| crystal | space group | theory | ΔH_f [eV per atom] |
|---|---|---|---|
| trigonal beryllium silicon nitride | P3m1 | PET-OMat-S (machine-learned potential) | -1.12 |